RPBE gives atomic Cl adsorbed on bare β-Mo2N(001) (coverage 0.69 per nm²) (remark: the surface is metastable, as it has a lower form; a bond of the surface opens) a shortest bond from adsorbate Cl to surface Mo of 2.59 Å. PBEsol ΔSCF on r²SCAN+rVV10 geometries gives an N atom (bonded to 2 C and Ge; one of 4 alike) of gaseous tetrakis(dimethylamino)germane (Ge(NMe2)4) (free molecule) a core-level N 1s binding energy (from the vacuum level, calibrated to one measured line) of 403.79 eV and a core-level N 1s binding-energy shift (relative to N bonded to 3 H in gaseous NH3) of -1.73 eV. PBE0-D3(BJ)//ωB97X-D3(BJ) predicts that the gas-phase dissociative ionization e⁻ + PdO(OH) → PdO + OH⁺ + 2 e⁻ (remark: not checked against measurements) has a thermochemical threshold energy at 0 K of 15.70 eV. HSE06 on r²SCAN+rVV10 geometries gives anatase TiO2 with 1 Pb for Ti and 2 interstitial H in 8 formula units (lowest arrangement found, stress-free, space group P2) (remark: not checked against measurements) a calculated band gap of 3.07 eV. PBEsol on r²SCAN+rVV10 geometries predicts that perovskite AgNbO3 (stress-free, space group P21/c, pseudocubic axes a ≤ b ≤ c) (remark: not checked against measurements) has a mean Born effective charge of O along a of -3.29 e, a mean Born effective charge of O along b of -3.29 e and a mean Born effective charge of O along c of -3.08 e. hybrid DFT (HSE06) gives an oxygen–silicon divacancy in α-quartz silica (charge -1, spin 1/2, about C1 symmetry, nucleus: Si with 4 O at 1.60 to 1.62 Å, 6.52 Å from the atom with the most spin) a net spin on the atom (in its Voronoi cell) of 0.001 electrons and a net p spin on the atom (in its PAW sphere) of 0.001 electrons. r²SCAN-D4//ωB97X-D3(BJ) predicts that gaseous VF4 (name: vanadium tetrafluoride) (remark: not checked against measurements) has an anion vertical detachment energy of 3.26 eV. optB88-vdW//rev-vdW-DF2 predicts that the reaction Ru(EtCp)(dmpd)* → Ru(dmpd)* + (EtCp)* on Ru(0001) precovered with 1.3 (EtCp) per nm² (1.59 nm² cell, dmpd: 2,4-dimethylpentadienyl) (remark: the same calculation in rev-vdW-DF2 missed its lab check on clean surfaces' barriers; DFT didn't follow the whole path; the saddle is mainly another motion than the bond's breaking) has an activation barrier from the adsorbed reactant of 1.19 eV. DFT (PBEsol) gives tetragonal (P42/nmc) HfO2 with Zr on 25% of the cation sites, with the dopants filling adjacent cation planes in turn, normal to the polar phase's c axis (stress-free, Hf24Zr8O64 cell) (remark: the same calculation in r2SCAN+rVV10 missed its lab check; functionals disagree widely) a mean static permittivity (at fixed strain) of 73.1, a lowest principal static permittivity (at fixed strain) of 18.4, a middle principal static permittivity (at fixed strain) of 97.9 and a highest principal static permittivity (at fixed strain) of 103.1. PBEsol on rescaled r²SCAN geometries gives a suspended 0.79 nm diameter [100]-oriented nanowire of niobium (Nb) in #229 (9 atoms per unit cell, T = 300 K, transport along the wire axis) (remark: not checked against measurements; functionals differ widely on its moments; the k-mesh may miscount a channel) a ballistic conductance of 15.2 G₀, a ballistic conductance per cross-sectional area of 2.43 ×10¹⁵ S/m², a ratio to the bulk's ballistic conductance per area of 1.23, a ratio to the bulk's conductivity (at the same constant relaxation time) of 0.881 and a share of the ballistic conductance in the majority spin channel of 48 %. DFT (r2SCAN) gives Si migration by the interstitial mechanism in zinc-blende GaP in F-43m (path: the lowest for long-range travel, charge +2) (remark: a rival form or path lies close; not checked against measurements) a lowest principal value of the saddle's elastic dipole less the ground state's orientation average (positive if it expands the crystal) of -10.4 eV, a middle principal value of the saddle's elastic dipole less the ground state's orientation average (positive if it expands the crystal) of -4.1 eV and a highest principal value of the saddle's elastic dipole less the ground state's orientation average (positive if it expands the crystal) of 13.1 eV. PBE0-D3(BJ)/SMD//B3LYP-D4 predicts that the reaction of the F⁻ anion with the silicon nitride model compound Si(OH)₃-N(SiH₃)₂ to break the Si–N bond under aqueous conditions (with 3 extra explicit water molecules and 1 M etchant, via an associative route) (remark: this method missed its lab check) has a Gibbs energy of the reactant complex relative to the separated reactants (25 °C) of 6.4 kJ/mol, a Gibbs energy of the first transition state relative to the separated reactants (Si-F forms, 25 °C) of 47.2 kJ/mol, a Gibbs energy of the first intermediate relative to the separated reactants (adduct, 25 °C) of 30.5 kJ/mol, a Gibbs energy of the second transition state relative to the separated reactants (H transfer, 25 °C) of 76.6 kJ/mol, a Gibbs energy of the second intermediate relative to the separated reactants (adduct, 25 °C) of 80.5 kJ/mol and a Gibbs energy of the product complex relative to the separated reactants (25 °C) of 0.4 kJ/mol. HSE06 ΔSCF on r²SCAN geometries predicts that a Rh dopant on a Si site in zinc-blende SiGe in #216 (an ordered alloy, charge -1, atom: Si with 4 Ge at 2.33 to 2.40 Å, 4.1 Å from the defect) (remark: such values missed their lab check; metastable, as the same atoms form a lower defect; one k-point can split like atoms by about 0.3 eV; the frozen core may make Si's shifts 10 to 20% too large) has a core-level Si 2p binding-energy shift (relative to the perfect crystal) of -0.49 eV. HSE06 on r²SCAN+rVV10 geometries predicts that a bilayer of GaSe-type In2SSe (Se-In-In-S from the bottom) on InSe in AbbA CbbC stacking (site order bottom to top, uppercase = anion, coherently strained layers) (remark: not checked against measurements) has a valence band maximum relative to the vacuum above (at 0.19 of the way from Γ to K) of -6.398 eV, a share of the valence band maximum on layer 1 from the bottom of 50 %, a share of the valence band maximum on layer 2 from the bottom of 50 %, a conduction band minimum relative to the vacuum above (at Γ) of -4.477 eV, a share of the conduction band minimum on layer 1 from the bottom of 34 % and a share of the conduction band minimum on layer 2 from the bottom of 66 %. r²SCAN on r²SCAN+rVV10 geometries predicts that an unsupported 6-cation-layer (001) slab cleaved from ferroelectric o-HfO₂ (Pca21) (polar axis along c, 1×2 supercell (52 Å²) with 2 OH⁻ adsorbed on the positive surface and 2 H⁺ on the negative surface, 2 Dy substituting for Hf and 1 oxygen vacancy, dopants in the outermost cation layer of the positive polar surface) (remark: not checked against measurements; includes a lasting rearrangement of the host) has a solution energy (taking up bixbyite Dy2O3 and giving off monoclinic HfO2) of -0.296 eV per Dy. ωB97M-V//ωB97X-D3(BJ) predicts that I loss from SiFClI⁺ to give SiFCl⁺ in the gas phase (remark: not checked against measurements) has a dissociation energy at 0 K of 3.43 eV. binary-encounter-Bethe (BEB) theory on Hartree-Fock orbitals with an ωB97M-V threshold gives gaseous CCl (name: chloromethylidyne radical) a peak total electron-impact ionization cross section of 4.89 Å². r²SCAN+rVV10//rev-vdW-DF2 gives the reaction TaCp(CO)4(g) + 3 Al(C2H5)3(g) → Al3Ta(s) + CpH(g) + 9 C2H4(g) + 4 CO(g) + 4 H2(g) (remark: this method missed its lab check, putting depositions too far uphill) an electronic reaction energy of 11.66 eV, a reaction free energy with each gas at 1 bar (200 °C) of 1.45 eV, a reaction free energy with each gas at 1 bar (300 °C) of -0.38 eV and a reaction free energy with each gas at 1 bar (400 °C) of -2.19 eV. r²SCAN+rVV10 predicts that the reaction Si-H + H2O → Si-OH + H2 of one molecule with one Si-H bond in a-SiN:H with 20 at.% H (Si₄₄N₆₂H₂₆ model) (one representative bond, length 1.47 Å, reacting Si center with 1 H and 3 N neighbors, departing H with 1 Si) (remark: the glass is a bond-switching model) has a zero-point correction to the energy of the molecule beside the bond before it reacts (relative to the free gas and the empty glass) of 0.11 eV, a zero-point correction to the transition-state energy (relative to the free gas and the empty glass) of -0.04 eV and a zero-point correction to the reaction energy (from the free gas and the empty glass, with the by-product removed to the gas) of -0.15 eV. a mean-field microkinetic model on optB88-vdW//rev-vdW-DF2 (worse than guessing on published processes) predicts that two-step (AB) thermal ALD of Mo on single-crystal Mo(321), A = MoO₂I₂, B = B₂H₆ (doses: 10 Pa for 2 s then 100 Pa for 10 s, with 5 s purges) (remark: this model missed its lab check; every site acts as a step edge in the model; saturation is unsure, as dense layers rebuild the surface; no growth of Mo, with solid B favoured; that may be false, as this functional puts deposition too far uphill; the precursor alone deposits more if its residues can form a compound) has a net Mo growth per cycle (300 °C) of 0.00 atoms/nm². rev-vdW-DF2 gives a single Pt adatom on monolayer MoS2 (unreacted with the surface) (remark: the same calculation in r2SCAN+rVV10 missed its lab check; the program warned about an electronic state) a binding energy against the free atom (positive if bound) of 3.08 eV. HSE06 on r²SCAN geometries gives SiGe (F-43m) at 6.25% N occupancy of the Ge site (1.5×10²¹ N atoms per cm³) (ordered alloy, periodic neutral dopants on 3m-symmetry sites, pristine r2SCAN cell, no SOC) (remark: not checked against measurements; another form is close in energy, and other methods may prefer it; other states lie between the host-like edges) a calculated change in the band gap on doping (between the host-like band edges) of 0.020 eV and a calculated gap between the doped cell's filled and empty bands (at the sampled k-points) of 0.412 eV. ωB97X-D3(BJ) predicts that the reactant complex of the gas-phase reaction Al(CH3CH(CH3)O)(CH3)2 + Si(OH)2(OSiH3)2 → Al(OSi(OH)(OSiH3)2)(CH3CH(CH3)O)(CH3) + CH4 (singlet; second reactant: a molecular model of a geminal silanol; surface modeled: silica) has an entropy at 298 K and 1 bar relative to the separated reactants of -228.3 J/(mol K) and a total Hirshfeld charge on the first reactant's atoms of -0.15 e. PBE0-D3(BJ)//ωB97X-D3(BJ) predicts that the gas-phase ion-pair formation e⁻ + Si(OH)2(OEt) → Si(OH)2⁺ + OEt⁻ + e⁻ (remark: not checked against measurements) has a thermochemical threshold energy at 0 K of 10.27 eV. LAK + Boltzmann transport with a constant mean free path predicts that SnNb₃S₆ in #182 (r2SCAN-relaxed structure) (remark: not checked against measurements) has a transverse orbital magnetoresistance Δρ/ρ (averaged over three axes, with field times mean free path at 100 T nm) of 0.77 %, a transverse orbital magnetoresistance Δρ/ρ (averaged over three axes, with field times mean free path at 1000 T nm) of 38 %, a longitudinal orbital magnetoresistance Δρ/ρ (averaged over three axes, with field times mean free path at 100 T nm) of 0.024 % and a longitudinal orbital magnetoresistance Δρ/ρ (averaged over three axes, with field times mean free path at 1000 T nm) of 0.28 %. r²SCAN+rVV10 gives F substitutional at the S site of freestanding single-layer 1T-SnS₂ (remark: a carrier spreads over the cell; such values missed their lab check) a transition level above valence band (0/-1) of 2.21 eV, a transition level below conduction band (0/-1) of -0.26 eV and a transition level relative to the vacuum level (0/-1) of -4.90 eV. ωB97X-D3(BJ) gives gaseous MoCl4(PMe3)2 (name: tetrachlorobis(trimethylphosphine)molybdenum) a Hirshfeld charge on the Mo atom of 0.45 e, a Hirshfeld charge on each Cl atom of -0.25 e, a Hirshfeld charge on each trimethylphosphine ligand of 0.28 e, a Hirshfeld spin population on the Mo atom of 1.56, a lowest Hirshfeld spin population on one Cl atom of 0.08 and a highest Hirshfeld spin population on one Cl atom of 0.09. PBEsol (partly with r²SCAN force constants) + T-matrix and Boltzmann transport gives a Zr dopant on a C site in 3C-silicon carbide (relaxed off-site Zr, interstitial–vacancy-like configuration, defect charge +2, excluding scattering by free electrons and holes) (remark: the same calculation in r2SCAN missed its lab check on dopants that give free carriers; the defect's scattering is probably a little low; may not be converged in the phonon mesh; from a small supercell, whose images affect the defect strongly) a threshold defect concentration (lowering the lattice thermal conductivity at 300 K by 10%) of 1.2e+18 cm⁻³ and a threshold defect concentration (lowering the lattice thermal conductivity at 300 K by 50%) of 2.4e+19 cm⁻³. scalar-relativistic MP2 predicts that a neutral As atom interacting with a neutral Te atom in vacuum (lowest-energy electronic solution found, vs. two non-interacting atoms) (remark: not checked against measurements) has an interaction energy (0.8 Å apart) of 512.3 eV, an interaction energy (0.9 Å apart) of 312.8 eV, an interaction energy (1 Å apart) of 195.4 eV, an interaction energy (1.1 Å apart) of 125.6 eV, an interaction energy (1.2 Å apart) of 82.31 eV and an interaction energy (1.3 Å apart) of 54.26 eV. rev-vdW-DF2 predicts that Cu(111) with adsorbed F₂ and no other surface species or termination layer (coverage 1.14 per nm², reacted: split into 2 × F (on Cu), 1 F-F bond opened) has a shortest bond from adsorbate F to surface Cu of 2.02 Å. DFT (r2SCAN) predicts that a Ga atom (bonded to 4 O; to 5 O without the defect; 3.04 Å from the defect) at interstitial H (charge -1; as H on metal; nearest metals Ga at 1.7 Å, In at 1.9 Å, In at 3.0 Å, Ga at 3.0 Å and In at 3.2 Å) in amorphous In-Ga-Zn oxide (In:Ga:Zn = 2:1:2) (remark: not checked against measurements; a learned potential made the glass; usually not the lowest form at this charge; without the cell's charged background, about 0.2 eV higher per unit of positive charge; with the core hole its sign may differ) has an initial-state Ga 1s binding-energy shift (relative to its element's mean in the defect-free film) of 0.27 eV and an initial-state Ga 1s binding-energy shift (relative to the same atom without the defect) of 0.30 eV. PBEsol on r²SCAN+rVV10 geometries predicts that scandium- and molybdenum-doped TiO₂ anatase (2 Sc and 1 Mo in place of titanium in 8 formula units) (stress-free Cm phase, most stable arrangement tested, ideal anatase frame with a ≤ b) (remark: this method missed its lab check) has an optical permittivity along a of 6.28, an optical permittivity along b of 6.13 and an optical permittivity along c of 5.78.